First-principles data

When GaN in the NaCl (B1) structure containing 25% scandium on the metal sites (zero stress, one Ga36Sc12N48 special quasirandom structure (SQS)) is calculated with r²SCAN+rVV10 (remark: this method missed its lab check), the total energy relative to the wurtzite structure is 455.5 meV per formula unit. We ran optB88-vdW//rev-vdW-DF2 on the reaction TaCl5(g) + 5 Al(CH3)3(g) → Ta(s) + 5 Al(CH3)2Cl(g) + 5 CH3(g) (remark: this method missed its lab check, putting depositions too far uphill) and found that its reaction energy without zero-point or thermal corrections is 6.90 eV, its reaction Gibbs energy at 200 °C with all gaseous species at partial pressures of 1 bar is 3.68 eV, its reaction Gibbs energy at 300 °C with all gaseous species at partial pressures of 1 bar is 3.10 eV and its reaction Gibbs energy at 400 °C with all gaseous species at partial pressures of 1 bar is 2.52 eV.